Al35SiAs36 [P-3m1]; r2SCAN; net magnetic moment: 0.00 μB per atom
monoclinic Li2SnO3 [C2/c]; HSE06; calculated least direct gap: 5.23 eV; calculated band gap with spin-orbit coupling: 5.10 eV